Computed values

Zn4BiSb7 (P2_1)
functional: r2SCAN+rVV10
volume: 31 Å³/atom